Calculated properties

bare Co(0001), ordered monolayer of the thiol C12H26S (R-SH → RS* + ½ H2, R = dodecyl), 5.44 molecules per nm², 2 per cell
functional: r²SCAN+rVV10 on rev-vdW-DF2 geometries
remark: not checked against measurements
grafting energy per molecule from the vapour onto the ungrafted surface (favourable when negative): -2.72 eV
surface work function prior to functionalisation: 5.12 eV

unmodified AlN (10-10) surface, ordered monolayer of the carboxylic acid C19H38O2 (R-COOH → RCOO* + H*, R = octadecyl, H* on a surface anion), 2.59 molecules/nm², 2 per cell
functional: optB88-vdW on rev-vdW-DF2 geometries
remark: not checked against measurements
grafting energy per molecule from the vapour onto the ungrafted surface (favourable when negative): -6.57 eV

hydroxylated rutile SnO2(110), with 4.7 terminal OH and 4.7 bridging OH per nm², ordered monolayer of the aminosilane C12H29NSi (O-H* + R-SiMe2(NMe2) → O-SiMe2R* + HNMe2, R = octyl), 3.11 molecules per nm², 2 per cell
functional: r²SCAN+rVV10 on rev-vdW-DF2 geometries
remark: not checked against measurements; sensitive to the slab's thickness
grafting energy per molecule from the vapour onto the ungrafted surface (favourable when negative): -0.79 eV

bare Rh(111), ordered monolayer of the alkyne C14H26 (R-C≡CH → RCC* + ½ H2, R = dodecyl), 4.6 molecules per nm², 2 per cell
functional: optB88-vdW on rev-vdW-DF2 geometries
remark: not checked against measurements
grafting energy per molecule from the vapour onto the ungrafted surface (favourable when negative): -3.21 eV

bare Al(111), ordered monolayer of the thiol C10H5F17S (R-SH → RS* + ½ H2, R = 1H,1H,2H,2H-perfluorodecyl), 2.42 molecules per nm², 1 per cell
functional: rev-vdW-DF2
remark: not checked against measurements; a thicker slab binds a little more weakly
grafting energy per molecule from the vapour onto the ungrafted surface (favourable when negative): -1.86 eV
areal reaction energy ΔE/A (uncoated surface and gas as reference, ΔE < 0 favorable): -4.5 eV/nm²

bare tetragonal SrTiO3(001), SrO-ended, ordered monolayer of the carboxylic acid C9H18O2 (R-COOH → RCOO* + H*, R = octyl, H* on a surface anion), 4.95 molecules per nm², 3 per cell
functional: optB88-vdW on rev-vdW-DF2 geometries
remark: not checked against measurements
grafting energy per molecule from the vapour onto the ungrafted surface (favourable when negative): -2.98 eV

unmodified RuAl (110) surface, ordered monolayer of the sulfonic acid C8H18O3S (R-SO3H → RSO3* + ½ H2, R = octyl), 3.99 molecules/nm², 1 per cell
functional: r²SCAN+rVV10 on rev-vdW-DF2 geometries
remark: not checked against measurements; r2SCAN+rVV10's magnetism here may be an artefact
grafting energy per molecule from the vapour onto the ungrafted surface (favourable when negative): -2.31 eV
surface work function prior to functionalisation: 4.81 eV

clean Ag(111), ordered monolayer of the alcohol C4H10O (R-OH → RO* + ½ H2, R = butyl), 4.63 molecules/nm², 1 per cell
functional: rev-vdW-DF2
remark: not checked against measurements
grafting energy per molecule from the vapour onto the ungrafted surface (favourable when negative): -0.03 eV
areal reaction energy ΔE/A (uncoated surface and gas as reference, ΔE < 0 favorable): -0.1 eV/nm²
surface work function prior to functionalisation: 4.77 eV

clean wurtzite ZnO(10-10), ordered monolayer of the sulfonic acid C10H5F17O3S (R-SO3H → RSO3* + H*, R = 1H,1H,2H,2H-perfluorodecyl, H* on a surface anion), 1.99 molecules/nm², 1 per cell
functional: BEEF-vdW on rev-vdW-DF2 geometries
remark: not checked against measurements
grafting energy per molecule from the vapour onto the ungrafted surface (favourable when negative): -3.37 eV

bare m-ZrO2(-111) surface, ordered monolayer of the amine C6H7N (R-NH2 → RNH2*, R = phenyl), 4.51 molecules/nm², 2 per cell
functional: optB88-vdW on rev-vdW-DF2 geometries
remark: not checked against measurements
grafting energy per molecule from the vapour onto the ungrafted surface (favourable when negative): -1.40 eV

bare Ni(111), ordered monolayer of the thiol C8H18S (R-SH → RS* + ½ H2, R = octyl), 4.81 molecules per nm², 1 per cell
functional: r²SCAN+rVV10 on rev-vdW-DF2 geometries
remark: not checked against measurements
grafting energy per molecule from the vapour onto the ungrafted surface (favourable when negative): -2.38 eV
surface work function prior to functionalisation: 5.00 eV

clean Pd(111), ordered monolayer of the amine C12H27N (R-NH2 → RNH2*, R = dodecyl), 5.09 molecules/nm², 1 per cell
functional: rev-vdW-DF2
remark: not checked against measurements; r2SCAN+rVV10's magnetism here may be an artefact
grafting energy per molecule from the vapour onto the ungrafted surface (favourable when negative): -1.69 eV
areal reaction energy ΔE/A (uncoated surface and gas as reference, ΔE < 0 favorable): -8.6 eV/nm²
surface work function prior to functionalisation: 5.60 eV